Computed values

Task: estimate the DFT (r2SCAN) result for Y2AgAl3 (Cm).
Answer: hyperbolic bandwidth 0.00 eV, chroma √(a*² + b*²) 5, L* 75, CIELAB red–green component 4, colour coordinate b* -1 and minimum plasma frequency over polarization directions 2.99 eV

Task: estimate the DFT (r2SCAN) result for Ta5Ge3 (I4/mcm).
Answer: hyperbolic bandwidth 0.00 eV, chroma √(a*² + b*²) 4, L* 75.8, CIELAB red–green component -1, colour coordinate b* 4 and minimum plasma frequency over polarization directions 3.89 eV